Calculations on the etch step H2O2(g) → H2O (near the surface, with no covalent bond to it) + O (on its neighbour Si and the site's own Si), with the surface's Si-Si (the named bond) parted (the first reaction of H2O2 near the Si-Si back bond of (*Si)2SiF2; once the site has reacted with 1 HF) on (111) surface of silicon with one H atop every top-layer Si atom (simulation cell with a 1.15 nm² cross-section parallel to the surface) with HSE06-D3(BJ)//r2SCAN+rVV10 with a CCSD(T) cluster correction (remark: not checked against measurements) yield an adsorption energy of the reactant in the initial state, negative when bound of -0.29 eV and a ΔE_rxn (separated reactants → product) of -5.49 eV. Calculations on the reaction SnH4(g) + H* → SnH3* + H2(g) (exchange with a surface group; the two bonds swap partners) at a surface Ge atom next to Ge on Si(001)-2x1:H (cell cross-section 2.36 nm² parallel to the surface) with ωB97M-V//r2SCAN+rVV10 (remark: not checked against measurements) yield a ΔE_ads before reaction (negative if bound) of -0.31 eV, an energy of the separated products relative to the separated reactants of -0.61 eV, an energy change from separated reactants to products still adsorbed on the surface of -0.70 eV and a desorption energy of the gaseous product of 0.09 eV. With r2SCAN+rVV10, we obtain for the etch step (*O)3SiF + CF2(g) → (*O)2SiF-CF2-*O (CF2 inserting into the Si-O back bond) on (101)-oriented α-cristobalite SiO2 with 4.9 single surface silanol groups per square nanometer (computational cell spanning 1.63 nm² in the surface plane) (remark: not checked against measurements) an energy of adsorption before reaction (negative = favourable) of -0.43 eV and a ΔE (separated reactants → product) of -0.83 eV. Calculations on the etch step Cl2(g) → Cl (on its neighbour Ge) + Cl (on the site's own Ge), with the surface's Ge-Ge (the named bond) parted (the first reaction of Cl2 near the Ge-Ge back bond of (*Ge)2GeCl2; once the site has reacted with 1 Cl2) on (2×1) Ge(100) with Cl on every dimer atom, one each (simulation cell with a 1.28 nm² cross-section parallel to the surface) with rev-vdW-DF2//r2SCAN+rVV10 (remark: not checked against measurements; includes the strain of a crowded layer) yield an adsorption energy of the reactant in the initial state, negative when bound of -0.19 eV and a ΔE_rxn (separated reactants → product) of -2.01 eV. With rev-vdW-DF2//r2SCAN+rVV10, we obtain for the ligand transfer F* + TiCl4 → Cl* + TiFCl3, which hands Cl to a top Al atom (originally bonded to 2 O and 2 F) on amorphous Al2O3 with 7.2 F/nm² (simulation cell with a 1.11 nm² cross-section parallel to the surface) (remark: not checked against measurements; one patch of a glass that a learned potential made; the surface is metastable, as it has a lower form) an adsorption energy of the reactant in the initial state, negative when bound of -0.70 eV, a ΔE (separated reactants → separated products) of 0.04 eV, a reaction energy with products still adsorbed, relative to the separated reactants of -0.71 eV and a product desorption energy of 0.75 eV.